ωB97X-D3(BJ) predicts that the transition state of the gas-phase oxidative addition IrCl3 + H2O → IrH(OH)Cl3 (triplet path) has a breaking O–H bond length of 1.51 Å, a Mayer bond order of the scissile oxygen–hydrogen bond of 0.25, a r(Ir–O) for the bond being formed of 1.98 Å, a Mayer bond index for the forming Ir-O bond of 0.80, a r(Ir–H) for the bond being formed of 1.59 Å and a Mayer bond index for the forming Ir-H bond of 0.71.

ωB97X-D3(BJ) predicts that the gas-phase oxidative addition RhH(CO)3 + CH3OH → RhH2(CH3O)(CO)3 has an O···H distance for the cleaved bond in the product of 2.55 Å, a Mayer bond order between the formerly bonded O and H atoms in the product of 0.00, a Rh-O distance in the product (new bond) of 2.01 Å, a Mayer bond order of the new Rh-O bond in the product of 0.69, a Rh-H distance in the product (new bond) of 1.56 Å and a Mayer bond order of the new Rh-H bond in the product of 0.87.